Q: What does Stillinger-Weber (force field) give for CdS2TeZn2 (#156) ((11-20) in-plane biaxial strain of +1%)?
A: The energy difference ΔE with respect to the unstrained lattice is 2.035 meV/atom and the mean biaxial stress (tension positive) is 1.329 GPa.

Task: estimate the DFT (PBE) result for a two-dimensional crystal of SSeSn (isotropic in-plane strain of +1.6%).
Answer: energy difference ΔE with respect to the unstrained lattice 4.996 meV/atom and avg. in-plane σ_2D (tension > 0) 1.152 N/m

Q: What does PET-OMAD-S (machine-learned potential) give for Cu3PS4 (#6) ((001) in-plane biaxial strain of +0.8%)?
A: The energy difference ΔE with respect to the unstrained lattice is 1.059 meV/atom and the mean biaxial stress (tension positive) is 1.150 GPa.

Q: What does DFT (PBE) give for KNbO3 (Amm2) (+1% uniaxial strain along [100])?
A: The energy difference ΔE with respect to the unstrained lattice is 1.067 meV/atom and the uniaxial stress σ (positive in tension) is 2.591 GPa.

Task: estimate the PET-OMAD-S (machine-learned potential) result for a two-dimensional crystal of ordered MgI1.25Br0.75 (isotropic in-plane strain of +1.5%).
Answer: energy difference ΔE with respect to the unstrained lattice 2.436 meV/atom and avg. in-plane σ_2D (tension > 0) 0.542 N/m

Q: What does DFT (PBEsol) give for ordered Si0.5Sn0.5 (#160) ([1-100], [11-20] shear strain component = +3.6%) (remark: doubtful)?
A: The energy difference ΔE with respect to the unstrained lattice is 2.516 meV/atom.

Q: What does MACE-MPA-0 (machine-learned potential) give for AgMo (#65) ((100) in-plane biaxial strain of +1%)?
A: The energy difference ΔE with respect to the unstrained lattice is 0.510 meV/atom and the mean biaxial stress (tension positive) is 0.480 GPa.

Q: What does SevenNet-0 (machine-learned potential) give for Au2Cu2In3Sn (Pmm2) (+0.5% biaxial strain in the (001) plane)?
A: The energy difference ΔE with respect to the unstrained lattice is 0.148 meV/atom and the mean biaxial stress (tension positive) is 0.230 GPa.

Q: What does DFT (PBE) give for Hf3ZrO8 (Amm2) (+0.75% biaxial strain in the (001) plane)?
A: The energy difference ΔE with respect to the unstrained lattice is 1.987 meV/atom and the mean biaxial stress (tension positive) is 4.094 GPa.

Task: estimate the DFT (PBE) result for CrFeNi2P2 (#189) (biaxially strained by +3% in the (0001) plane, cell otherwise fixed) (remark: doubtful).
Answer: energy difference ΔE with respect to the unstrained lattice 18.86 meV/atom

Q: What does PBE+D3(BJ) give for ordered Hf0.25Zr0.75Se2 (#164) ((0001) in-plane biaxial strain of +1.6%)?
A: The energy difference ΔE with respect to the unstrained lattice is 5.077 meV/atom and the mean biaxial stress (tension positive) is 2.033 GPa.

Q: What does MACE-MPA-0 (machine-learned potential) give for GeHfO8Si2 (#119) ((001) in-plane biaxial strain of -2%)?
A: The energy difference ΔE with respect to the unstrained lattice is 10.39 meV/atom and the mean biaxial stress (tension positive) is -8.469 GPa.

Q: What does GFN1-xTB (tight binding) give for AsGa ((110) in-plane biaxial strain of +1.2%)?
A: The energy difference ΔE with respect to the unstrained lattice is 2.338 meV/atom and the mean biaxial stress (tension positive) is 1.294 GPa.

Q: What does CHGNet 0.3.0 (machine-learned potential) give for As2Ba2LiNa (#189) ((10-10) in-plane biaxial strain of -3%)?
A: The energy difference ΔE with respect to the unstrained lattice is 4.025 meV/atom and the mean biaxial stress (tension positive) is -0.776 GPa.

Task: estimate the MACE-MPA-0 (machine-learned potential) result for t-O2Zr (uniaxially strained by +2% along [110]).
Answer: energy difference ΔE with respect to the unstrained lattice 5.555 meV/atom and uniaxial stress σ (positive in tension) 7.552 GPa

Q: What does r2SCAN meta-GGA give for A15 AsV3 ((110) in-plane biaxial strain of +1%)?
A: The energy difference ΔE with respect to the unstrained lattice is 3.264 meV/atom and the mean biaxial stress (tension positive) is 3.956 GPa.